[HSE06] Mg6Zn3HgS2Te8 in Cm, +1% (100) biaxial strain: calculated band gap = 1.41 eV
[LDA] Ta2CoAl3 in P6_3/mmc: calculated band gap = 0.00 eV